WC gives trigonal SnGe₂Se₂Te [P3m1] a calculated widest gap near the Fermi level of 0.279 eV and a calculated gap between filled and empty levels of 0.279 eV.

MACE-MPA-0 (machine-learned potential) gives monoclinic MnFeCo₃NiPd₂ [C2/m] an energy of formation of 0.01 eV per atom.

r2SCAN+SOC gives Re substituting for Si in Zr2Si [I4/mcm] (25% Re) a density of states within about 0.4 eV of the Fermi level of 0.811 states/eV per atom.

rVV10 predicts that rhombohedral ordered Sn₀.₅Ge₁.₅C₃ [R3m] has a density of states within about 0.4 eV of the Fermi level of 0.174 states/eV per atom.

r2SCAN+SOC predicts that a (0001) slab of trigonal Ti-Ta-Nb compound TiTa₆Nb₂ [P3̄m1] (film thickness 17.0 Å) has a density of states within about 0.2 eV of the Fermi level of 1.442 states/eV per atom.

DFT (PBEsol) predicts that FeCoNi2 [P-3m1] has a net moment of 1.35 μB per atom.

HSE06 hybrid DFT predicts that a neutral H interstitial in Zr4GeSi [P4/mcc] (24-atom cell) has a density of states within about 0.4 eV of the Fermi level of 0.348 states/eV per atom.

DFT (PBEsol) gives a neutral Au vacancy defect (VAu) in tetragonal cobalt gold sulfide Co₂AuS₄ [I4₁/amd] (supercell size: 28 atoms) a density of states within about 0.4 eV of the Fermi level of 0.541 states/eV per atom.

PBEsol+U predicts that a (101̄0) slab of 2H-CuAlO₂ [P6₃/mmc] (film thickness 12.3 Å) has an ionization potential of 5.19 eV.

HSE06 hybrid DFT predicts that a (110) slab of tetragonal V-Pd compound V₂Pd₃ [I4/mmm] (film thickness 5.7 Å) has a work function of 4.48 eV.

HSE06+D3(BJ) predicts that monoclinic ordered BiInTe₂.₅S₀.₅ [Pm] (remark: doubtful) has an energy of mixing from BiInS3 and BiInTe3 in the R3m structure of 11.45 meV/atom.

r2SCAN meta-GGA gives a neutral Ru vacancy defect (VRu) (site 3 of 3) in orthorhombic ruthenium iridium silicide Ru₇IrSi₈ [Fmmm] (32-atom cell, μi = μi(pure element)) a defect formation energy of 1.61 eV.

DFT-LDA predicts that Ru at the Pt position (RuPt) in damiaoite (PtIn₂) (1 out of 8) (remark: doubtful: it includes the strain energy of another functional's geometry) has a substitution energy of 1.86 eV.

HISS predicts that a (100) slab of tetragonal Ti-Pt-Ni compound Ti₂PtNi₂ [P4/mbm] (film thickness 13.4 Å) (remark: doubtful: it includes the strain energy of another functional's geometry) has a surface energy of 2.56 J/m².

r2SCAN+D3(BJ)+SOC gives a neutral Sc-on-Zn antisite (ScZn) in tetragonal Sc-Zn-Ga compound Sc₃Zn₂Ga [P4/mmm] (24-atom cell, μi = μi(pure element)) (remark: doubtful: it includes the strain energy of another functional's geometry) a defect formation energy of 1.79 eV.

r2SCAN meta-GGA gives hexagonal nickel germanide Ni₂Ge [P6₃/mmc] a lattice constant a of 3.980 Å and a lattice constant c of 5.031 Å. In experiments on Ni2Ge (P63/mmc), a = 3.934, c = 5.056 Å (B8_1).

HSE06 hybrid DFT gives a (110) slab of tetragonal Ru-Pt-Ni-Al compound Ru₂Pt₂NiAl₅ [P4/mmm] (film thickness 4.3 Å) a calculated band gap of 0.00 eV.

DFT (PBEsol) predicts that Mn2Pt6Ni [Fmmm] (remark: not the ground state) has a volume of 14.0 Å³ per atom.

EAM (force field) gives CoAg3Cu2 [P3m1] an elastic constant C44 of 34.24 GPa, a Poisson's ratio (Hill average) of 0.358, a longitudinal speed of sound in a polycrystal of 4.242 km/s, a transverse speed of sound in a polycrystal of 1.996 km/s and an elastic Debye temperature of 273.1 K.

BLYP+D3 predicts that As substituting for O in ZnO [F-43m] (1 in 16) (remark: doubtful) has a substitution energy of 5.06 eV.

WC gives monoclinic AuSnSbTe₃ [P2₁/m] (remark: doubtful: it includes the strain energy of another functional's geometry) an energy of formation of -0.11 eV per atom.

r2SCAN meta-GGA gives a (0001) slab of rhombohedral Ti-Co compound TiCo₃ [R3̄m] (film thickness 18.4 Å) (remark: doubtful) a work function of 4.77 eV.

vdW-DF3-opt2 predicts that a (110) slab of monoclinic scandium sulfide Sc₅S₂ [C2/c] (film thickness 11.0 Å) has a density of states within about 0.2 eV of the Fermi level of 1.214 states/eV per atom.

DFT (PBEsol) predicts that orthorhombic La-Ag-Au compound La₆Ag₃Au [Amm2] has an energy of formation of -0.28 eV per atom.